Q: What does r2SCAN+U give for MgMn4O8 in #8?
A: The mass per unit volume is 4.59 g/cc and the formation energy with respect to competing phases is 5 meV/atom.

Q: What does r²SCAN give for Mn2CoCuSb2 in #129?
A: The heat of formation is -0.13 eV per atom.